Co31Pt9Cu6Ge2 (0001) (space group P3m1), slab: large
functional: r2SCAN
r²SCAN ΔE_ads(C): 4.49 eV
energy of adsorption of CH3 (r²SCAN meta-GGA): 0.74 eV
E_ads(C) − E_ads(CH3) (r²SCAN): 3.75 eV

MnCo2 (110) (space group I4/mmm), slab: large
functional: r2SCAN
r²SCAN ΔE_ads(C): 1.20 eV
r²SCAN ΔE_ads(O): -1.28 eV
E_ads(C) − E_ads(O) (r2SCAN): 2.48 eV

MnNi2 (001) (space group C2/m), slab: large
functional: r2SCAN
r²SCAN ΔE_ads(C): 1.68 eV
r²SCAN ΔE_ads(O): -0.46 eV
E_ads(C) − E_ads(O) (r2SCAN): 2.14 eV

Mo3Zn2N (space group P4132), slab: large
functional: r2SCAN
remark: +0.89 eV and +1.59 eV on other faces
r²SCAN ΔE_ads(C): 0.71 eV